Computed values

y-YDS, mobile holes (h⁺) | HSE06 with spin–orbit coupling | Seebeck coefficient at room temperature and a carrier concentration of 1e+18 cm⁻³: 635 uV/K | Seebeck coefficient at room temperature and a carrier concentration of 1e+19 cm⁻³: 438 uV/K | Seebeck coefficient at room temperature and a carrier concentration of 1e+20 cm⁻³: 250 uV/K | Seebeck coefficient at room temperature and a carrier concentration of 1e+21 cm⁻³: 109 uV/K
BaSrLaBiO6 [P-1], conduction-band electrons | r2SCAN with spin–orbit coupling | Seebeck coefficient at room temperature and a carrier concentration of 1e+18 cm⁻³: -465 uV/K | Seebeck coefficient at room temperature and a carrier concentration of 1e+19 cm⁻³: -275 uV/K | Seebeck coefficient at room temperature and a carrier concentration of 1e+20 cm⁻³: -126 uV/K | Seebeck coefficient at room temperature and a carrier concentration of 1e+21 cm⁻³: -41 uV/K
Y3Mg2Sb3O14 [R-3m], conduction-band electrons | HSE06 with spin–orbit coupling | Seebeck coefficient at room temperature and a carrier concentration of 1e+18 cm⁻³: -376 uV/K | Seebeck coefficient at room temperature and a carrier concentration of 1e+19 cm⁻³: -188 uV/K | Seebeck coefficient at room temperature and a carrier concentration of 1e+20 cm⁻³: -57 uV/K
MgPTe3 [C2/m], holes | HSE06 with spin–orbit coupling | Seebeck coefficient at room temperature and a carrier concentration of 1e+18 cm⁻³: 552 uV/K | Seebeck coefficient at room temperature and a carrier concentration of 1e+19 cm⁻³: 357 uV/K | Seebeck coefficient at room temperature and a carrier concentration of 1e+20 cm⁻³: 178 uV/K | Seebeck coefficient at room temperature and a carrier concentration of 1e+21 cm⁻³: 48 uV/K
CsNb(PO4)2 [C2/m], electrons | HSE06 with spin–orbit coupling | Seebeck coefficient at room temperature and a carrier concentration of 1e+18 cm⁻³: -599 uV/K | Seebeck coefficient at room temperature and a carrier concentration of 1e+19 cm⁻³: -401 uV/K | Seebeck coefficient at room temperature and a carrier concentration of 1e+20 cm⁻³: -212 uV/K | Seebeck coefficient at room temperature and a carrier concentration of 1e+21 cm⁻³: -83 uV/K
thortveitite-type scandium digermanate, conduction-band electrons | r2SCAN with spin–orbit coupling | Seebeck coefficient at room temperature and a carrier concentration of 1e+18 cm⁻³: -625 uV/K | Seebeck coefficient at room temperature and a carrier concentration of 1e+19 cm⁻³: -427 uV/K | Seebeck coefficient at room temperature and a carrier concentration of 1e+20 cm⁻³: -236 uV/K | Seebeck coefficient at room temperature and a carrier concentration of 1e+21 cm⁻³: -90 uV/K
orthorhombic YF3 [Pnma], electrons | HSE06 with spin–orbit coupling | Seebeck coefficient at room temperature and a carrier concentration of 1e+18 cm⁻³: -728 uV/K | Seebeck coefficient at room temperature and a carrier concentration of 1e+19 cm⁻³: -529 uV/K | Seebeck coefficient at room temperature and a carrier concentration of 1e+20 cm⁻³: -332 uV/K | Seebeck coefficient at room temperature and a carrier concentration of 1e+21 cm⁻³: -142 uV/K
Cu2GaBSe4 [I-4], electrons | r2SCAN with spin–orbit coupling | Seebeck coefficient at room temperature and a carrier concentration of 1e+18 cm⁻³: -244 uV/K | Seebeck coefficient at room temperature and a carrier concentration of 1e+19 cm⁻³: -91 uV/K | Seebeck coefficient at room temperature and a carrier concentration of 1e+20 cm⁻³: -61 uV/K